Calculated properties

Task: estimate the PBEsol result for VGe2O6 (space group C2/c).
Answer: lattice parameter a 9.894 Å, length of lattice vector b 8.785 Å, unit cell dimension c 5.517 Å, ρ_calc 4.308 g/cm^3, mean NN distance 1.764 Å and β (conventional cell) 110.0 °

Task: estimate the HSE06 result for RbLi2BrCl2 (space group Immm).
Answer: lattice parameter a 4.237 Å, length of lattice vector b 5.403 Å, unit cell dimension c 13.02 Å, ρ_calc 2.787 g/cm^3, mean NN distance 2.614 Å and average distance from Cl to its 2 nearest neighbors 2.416 Å